Simulation summary

Ti$_5$Cu$_3$ (space group P4/mmm, No. 123) by r2SCAN -> mass per unit volume 5.970 g/cm3, average nearest-neighbor distance 2.685 Å, a-axis length 2.898 Å, c lattice constant 14.24 Å, avg. NN distance at the Cu site (8 neighbors) 2.686 Å
periclase (magnesium oxide) by HSE06 -> computed energy gap 6.56 eV; vs measured: band gap 7.8 eV (direct)
SrAgAs (space group P$\bar{6}$m2, No. 187) by PET-OMat-S (machine-learned potential) -> max. Γ phonon freq. (computed cell) 197.8 cm-1
Ca$_8$SnGeP$_2$ (space group I4/mmm, No. 139), P = 1 GPa by LDA -> N(E) within ~0.4 eV of E$_F$ 0.388 states/eV per atom
Ge$_3$Se$_4$O$_2$ (space group P1, No. 1), (010) biaxial strain, ε = -1.2% by r2SCAN -> softest optical mode frequency at q = 0 (negative if unstable) 44.65 cm-1, relative permittivity ε$_r$ (electronic contribution, averaged over directions) 6.443, polarization-averaged long-wavelength refractive index 2.538
ordered IrGa$_{0.5}$Al$_{0.5}$ (space group P4/mmm, No. 123) by vdW-DF-cx -> E$_f$ -0.67 eV/atom
Hf$_2$ZrTiS$_8$ (space group Pm, No. 6) by HSE06+D3 (remark: doubtful: the cell and its end members may not have kept one structure) -> energy relative to the composition-weighted average of HfZrS$_4$ and HfTiS$_4$ in their P2/m forms 7.755 meV/atom
AlBP$_2$ (space group P$\bar{4}$m2, No. 115), P = 12 GPa by r2SCAN -> softest optical mode frequency at q = 0 (negative if unstable) 180.7 cm-1